{"compound": "wurtzite GaN", "space_group": "P63mc, no. 186", "system": "Co interstitial (Co_i), charge +2, spin 3/2, about C3v symmetry, nucleus: Ga with 4 N at 1.90 to 2.02 Å and 1 Co at 2.58 Å, 2.58 Å from the atom with the most spin, mean of 3 alike", "method": "HSE06", "remark": "the isotropic part lacks core polarization", "A_iso(⁶⁹Ga) [MHz]": -5.43, "b(⁶⁹Ga) (axial hf term, A∥ = a + 2b) [MHz]": 0.68}
{"compound": "β-Ga2O3", "system": "Cr incorporated on the Ga sublattice (Cr_Ga), charge +2, spin 1/2, on the Ga site with 4 O at a mean 1.84 Å, about Cs symmetry, nucleus: Ga with 4 O at 1.82 to 1.92 Å, 3.06 Å from the atom with the most spin, mean of 2 alike", "method": "HSE06", "remark": "the isotropic part lacks core polarization", "A_iso(⁶⁹Ga) [MHz]": 37.8, "b(⁶⁹Ga) (axial hf term, A∥ = a + 2b) [MHz]": 3.27}